* gaseous GeS2, name: germanium disulfide: PBE0-D3(BJ)//ωB97X-D3(BJ) (remark: not checked against measurements) IE_ad 9.90 eV, EA_v 0.68 eV, EA (adiabatic) 2.04 eV, anion VDE 2.91 eV
* clean (0001) facet of Ru, reaction HfCl4 → HfCl3* + Cl* at a full inhibitor layer of 1-hexyne (bound by BuCCH → C6H9* + ½ H2; 6.3 per nm²), 1.57 nm² cell, gas at 10 Pa: transition-state theory on r²SCAN+rVV10 (remark: not checked against measurements; from a constrained structure, not a true saddle; the inhibitors move aside, over an unknown barrier; with estimated vibrations) Arrhenius activation energy of the reaction from the adsorbed state at 250 °C 6.35 eV, log10 of the frequency factor for reaction of the adsorbed molecule in s⁻¹ at 250 °C 12.0, log k (base 10, k in s⁻¹) for the surface reaction from the adsorbed state at 250 °C -49.2, log10 γ (γ = reaction probability per collision) at 250 °C -63.5
* beta-Si3N4 (P63/m), C on Si's site next to C on Si's site, charge -2: r2SCAN (remark: such values missed their lab check) ΔEB(N 1s) w.r.t. perfect bulk (initial-state approx., 1 atom, 1.2 Å from defect center) 0.08 eV, N 1s BE(defective) − BE(pristine), initial state only, 2-atom mean for the lower-valued of 2 kinds of site at 1.9 Å from the defect centre -0.27 eV, N 1s BE(defective) − BE(pristine), initial state only, 2-atom mean for the higher-valued of 2 kinds of site at 1.9 Å from the defect centre -0.15 eV, ΔEB(Si 2p) w.r.t. perfect bulk (initial-state approx., 1 atom, 2.5 Å from defect center) -0.95 eV, ΔEB(N 1s) w.r.t. perfect bulk (initial-state approx., 1 atom, 2.8 Å from defect center) -0.71 eV, initial-state chemical shift of the Si 2p binding energy with respect to the defect-free host, averaged over 2 atoms located 2.9 Å from the center of the defect -0.71 eV
* amorphous InGaZnO4 (cooled at 270 K/ps), O atom (bonded to 1 In and 3 Zn; to 1 In, 1 Ga and 2 Zn without the defect; 2.66 Å from the defect) at interstitial H (charge -1; as H on metal; nearest metals Ga at 1.6 Å, Zn at 2.5 Å, Zn at 2.8 Å, Ga at 3.1 Å and Ga at 3.2 Å): r2SCAN (remark: such values missed their lab check; a learned potential made the glass; usually not the lowest form at this charge) C_Q(¹⁷O) 1.72 MHz, asymmetry ηQ of the quadrupole coupling tensor 0.76
* bare Mo(110), reaction WCl4* → WCl3* + Cl* (further dissociation; following WCl5 → WCl4* + Cl*; the grafted W is bonded to four Mo of the surface), 1.12 nm² cell: transition-state theory on rev-vdW-DF2//r²SCAN+rVV10 (remark: not checked against measurements) common logarithm of the reaction rate constant over the barrier (s⁻¹) at T = 100 °C 10.1, common logarithm of the reaction rate constant over the barrier (s⁻¹) at T = 200 °C 10.5, common logarithm of the reaction rate constant over the barrier (s⁻¹) at T = 300 °C 10.8, common logarithm of the reaction rate constant over the barrier (s⁻¹) at T = 400 °C 11.0
* fourth transition state in the aqueous cleavage of the Ge-O bond of GeF3-OGe(OH)3 (a cluster model of GeO2) by H2O2 (keeping its O-O bond), 3 further explicit waters, etchant at 1 mol/L, associative path; at this point: H transfer: B3LYP-D4/C-PCM Ge–O(leaving group) distance 1.901 Å, imaginary frequency magnitude 329 cm⁻¹
* substoichiometric polar Pca2_1 ZrO₂ with uncompensated oxygen vacancies occupying 1.56% of the O sublattice, stress-free, Zr32O63 cell: r2SCAN (remark: not checked against measurements) B_VRH 202 GPa, shear modulus G (VRH) 106 GPa
* fcc-Rh(100) + 1 F adatom/cell, 116 Å² surface cell: r2SCAN (remark: not checked against measurements) k∥-conserving fraction of electron reflection 0.85, fraction of electrons undergoing interband reflection 0.27